4H-SiC (P63mc), interstitial Rh, 4H polytype, charge -1; r2SCAN (remark: such values missed their lab check); initial-state C 1s binding-energy shift from the perfect crystal (mean over 4 atoms 2.1 Å from the defect's centre) -0.21 eV; initial-state C 1s binding-energy shift from the perfect crystal (mean over 5 atoms 3.6 Å from the defect's centre) -0.32 eV; initial-state C 1s binding-energy shift from the perfect crystal (mean over 4 atoms 4.8 Å from the defect's centre) -0.42 eV